First-principles data

r2SCANh predicts that Te replacing Br (Te_Br) in PtK₂Br₄ in P4/mmm, tetragonal (substitution level 1/16) (remark: doubtful: the result may have an error that comes from the set-up or the analysis) has a highest spin moment of any atom of 0.352 Bohr magnetons.
HSE06+D3(BJ) predicts that a sheet of TiCl3 in C2/c (1 layer) (remark: doubtful: this k-mesh is coarse for a metal) has a conduction band minimum below the vacuum level of 4.47 eV.
MS-PBEl gives a PdSr₂Ba₃(1 0 0) slab in Immm, orthorhombic (8.7-Å-thick slab) an average DOS within approximately ±0.2 eV of the Fermi level of 1.014 states/eV per atom.
GGA-PBEsol gives a Ni₂Ce₂Mg(1 0 0) slab in P4/mbm, tetragonal (3.7-Å-thick slab) a surface formation energy of 1.34 J/m^2.
r²SCAN predicts that a neutral missing Cu atom (v_Cu) in CuIr₂Ta in P4/mmm, tetragonal (periodic cell with 32 atoms) has a mean outward NN displacement Δr around the defect of -0.025 Å and a maximum change in position of a host atom of 0.069 Å.
HSE gives an AlCuNb(1 0 0) slab in I4mm, tetragonal (7.2-Å-thick slab) an average DOS within approximately ±0.2 eV of the Fermi level of 0.468 states/eV per atom.
HSE gives a Pd₂Ta(0 0 1) slab in I4/mmm, tetragonal (4.2-Å-thick slab) (remark: doubtful: it includes the strain energy of another functional's geometry) a surface formation energy of 2.21 J/m^2.
MS-PBEl gives a neutral O interstitial defect (Oᵢ) in RhMg₂ in Cmcm, orthorhombic (36-atom supercell, Mg-rich conditions) (remark: doubtful: it includes the strain energy of another functional's geometry) an E_form of -2.41 eV.
MACE-MPA-0 (machine-learned potential) gives VTi₃S₈ in Immm, orthorhombic (remark: doubtful: the cell is unstable against strain in DFT) a shear modulus (VRH average) of 23.35 GPa, an E_Hill of 63.53 GPa, a Poisson's ratio (Hill) of 0.360, a longitudinal wave speed cL in a polycrystal of 5.715 km s⁻¹, a transverse sound velocity vt of the polycrystalline aggregate of 2.669 km s⁻¹ and a Debye temperature from elastic constants of 335.0 K.
PBEsol+DMFT predicts that Cd replacing Ag (Cd_Ag) in AgCr₂Se₄ in I4₁/amd, tetragonal (substitution level 1/4) has a maximum long-time d-shell magnetic moment in the paramagnetic phase of 3.159 Bohr magnetons and a maximum short-time (τ = 0) d-shell moment of 3.390 Bohr magnetons.
r²SCAN gives Ta substituting for Mo in V2Mo2Al3 in R-3m (1 in 8) a substitutional energy of 0.48 eV.
r²SCAN gives Cu replacing Ni (Cu_Ni) (next to 4 C) in NiCsC₂N₂Cl in I4/mmm, tetragonal (substitution level 1/4) (remark: doubtful) a net spin magnetisation per cell of 2.999 Bohr magnetons.
As measured, SnS2 (P-3m1) has an electron affinity of 4.16 eV (single crystal, 300 K, slight surface contamination, possible band bending, XPS and IPES). HSE predicts that a SnS₂(1 1 0) slab in I4̄2d, tetragonal (6.1-Å-thick slab) has a conduction band minimum below the vacuum level of 5.03 eV.
N12 gives Mo₄Nb in Fmmm, orthorhombic an average DOS within approximately ±0.2 eV of the Fermi level of 0.576 states/eV per atom.
r²SCAN predicts that Ba2AuCu in Amm2 has an average DOS within approximately ±0.4 eV of the Fermi level of 0.703 states/eV per atom.
HSE gives a neutral missing Ga atom (v_Ga) in GaAg₂BaGe in P4/nmm, tetragonal (periodic cell with 30 atoms) an average DOS within approximately ±0.4 eV of the Fermi level of 0.478 states/eV per atom.